Computed values

At the WC level, a neutral aluminum vacancy (next to 1 Ag, 6 Al and 4 Ni) in Ni2AgCuAl6 (space group P3m1, No. 156) (40-atom cell, from the pure elements) (remark: doubtful: it includes the strain energy of another functional's geometry) shows a defect formation energy of 2.1 eV.